Simulation summary

compound  symmetry  case  method  remark  result
TiMnCrO6  P312  shear strain of +1.2% between the [0001] and [1-100] directions  SevenNet-l3i5 (machine-learned potential)  not the ground state; doubtful: the cells may differ in a second way, such as a distortion that only some of them made, so their differences needn't come from the stated change  strain energy per atom 0.061 meV/atom; τ_shear 0.663 GPa
MnCuCo4Sn2  P4/mmm  +1.5% equibiaxial strain in (001), other strain components zero  PET-OMat-S (machine-learned potential)  -  strain energy per atom 5.336 meV/atom; mean in-plane normal stress in the tension-positive convention 4.125 GPa
CuIr7  Fm-3m  (001) in-plane biaxial strain of -3%  DFT (PBEsol)  -  strain energy per atom 43.85 meV/atom; mean in-plane normal stress in the tension-positive convention -17.93 GPa
SrCaAu2Ga2  P-3m1  -1% uniaxial strain along [0001]  DFT (PBEsol)  -  strain energy per atom 0.229 meV/atom; stress along the uniaxial loading direction (positive for tension) -0.458 GPa
Pt2AuSn4  R-3m  +3% equibiaxial strain in (0001), other strain components zero  PET-OMat-S (machine-learned potential)  -  strain energy per atom 22.64 meV/atom; mean in-plane normal stress in the tension-positive convention 4.835 GPa
LaFeO3  Imma  (001) in-plane biaxial strain of -1.6%  DFT (PBEsol)  doubtful  strain energy per atom 5.313 meV/atom; mean in-plane normal stress in the tension-positive convention -4.973 GPa
IrCu4Ag  P3m1  +2% uniaxial strain along [11-20]  HSE06 hybrid DFT  -  strain energy per atom 2.781 meV/atom; stress along the uniaxial loading direction (positive for tension) 3.488 GPa
AgZnGaS3  Cm  (001) in-plane biaxial strain of -1%  PET-OMAD-S (machine-learned potential)  -  strain energy per atom 1.168 meV/atom; mean in-plane normal stress in the tension-positive convention -0.924 GPa
Ag5SbS4  C2/m  uniaxial strain ∥ [100]: +1%  DFT (PBEsol)  -  strain energy per atom 0.406 meV/atom; stress along the uniaxial loading direction (positive for tension) 0.673 GPa
NbRu2Al3  P4/mmm  +3.38% shear strain between [001] and [100]  PET-OMat-S (machine-learned potential)  -  strain energy per atom 5.614 meV/atom; τ_shear 3.631 GPa
TiVGe  I4/mmm  shear strain of +2.25% between the [100] and [001] directions  MACE-MPA-0 (machine-learned potential)  -  strain energy per atom 1.864 meV/atom; τ_shear 1.741 GPa
TaCo2  Fd-3m  -4.5% uniaxial strain along [111]  SevenNet-l3i5 (machine-learned potential)  -  strain energy per atom 23.05 meV/atom; stress along the uniaxial loading direction (positive for tension) -12.95 GPa